Computed values

* ZrSeTe (C2/m): HSE06+D3(BJ) (remark: doubtful: it includes the strain energy of another functional's geometry) energy relative to the P1 phase -4.03 meV atom⁻¹
* fluorite-type SiO<sub>2</sub>: DFT (LDA) (remark: doubtful: it includes the strain energy of another functional's geometry) energy relative to the P1 phase 1048 meV atom⁻¹
* AlSe<sub>2</sub> (P-3m1): r²SCAN+rVV10 (remark: doubtful: it includes the strain energy of another functional's geometry) energy relative to the P1 phase 112.5 meV atom⁻¹
* MoSeTe (P-3m1): TM (remark: doubtful: it includes the strain energy of another functional's geometry) energy relative to the P1 phase -59.70 meV atom⁻¹
* SeO2 (P42/mnm): RPA@r²SCAN (remark: doubtful: it includes the strain energy of another functional's geometry) energy relative to the P1 phase 532.0 meV atom⁻¹